Calculated properties

compound  symmetry  system  method  remark  result  expt.
SbGaSe2Te  R3m  freestanding sheet, 2-layer  PBE+D4  doubtful  density of states within about 0.2 eV of the Fermi level 0.163 states/eV per atom  -
HfTa2C3(10-10) surface  P-3m1  film thickness 8.3 Å  DFT-PBE  -  density of states within about 0.2 eV of the Fermi level 0.352 states/eV per atom  -
L12 Pd3Fe  Pm-3m  -  DFT-PBEsol  -  density of states within about 0.2 eV of the Fermi level 0.901 states/eV per atom; mean Fermi velocity 3.002 10⁵ m/s; spin polarisation near the Fermi level -45.74 %; largest spin moment on one atom 3.209 μB  ordered moment = 3 μB (Cu3Au (L1_2) type, ordered, for Fe, extrapolated to 0 K, neutron diffraction and magnetization)
TaWN2  Imm2  -  DFT-PBE  -  density of states within about 0.2 eV of the Fermi level 0.355 states/eV per atom; mean Fermi velocity 5.361 10⁵ m/s  -
CuO(101) surface  P42/mmc  film thickness 7.6 Å  DFT-PBE  -  density of states within about 0.2 eV of the Fermi level 0.678 states/eV per atom  -
CoNi3Si4  -  (100)-oriented film, slab thickness of about 8 Å, indexed in the ordered cell, Si atoms nearest the surface replaced with Ge  PW91  -  density of states within about 0.2 eV of the Fermi level 0.436 states/eV per atom  -
NbW(010) surface  Cmmm  film thickness 4.5 Å  DFT-r2SCAN  -  density of states within about 0.2 eV of the Fermi level 1.090 states/eV per atom  -
nisbite (NiSb2)  -  (010) surface, film thickness 6.4 Å  DFT-PBE  -  density of states within about 0.2 eV of the Fermi level 0.899 states/eV per atom  -
CsCl-type LiAg(110) surface  Pm-3m  film thickness 13.4 Å  DFT-PBE  doubtful  density of states within about 0.2 eV of the Fermi level 0.320 states/eV per atom  -
TaMn2Al(110) surface  Fm-3m  film thickness 8.4 Å  DFT-PBE  -  density of states within about 0.2 eV of the Fermi level 0.843 states/eV per atom; spin polarisation near the Fermi level -26.70 %; largest spin moment on one atom 2.828 μB  -
NiSi  -  (001) film, about 11 Å thick  DFT-PBE  -  density of states within about 0.2 eV of the Fermi level 0.382 states/eV per atom  -
MnSiSb2(11-20) surface  P3m1  film thickness 8.1 Å  DFT (LDA)  -  density of states within about 0.2 eV of the Fermi level 0.627 states/eV per atom; spin polarisation near the Fermi level -13.44 %; largest spin moment on one atom 3.643 μB  -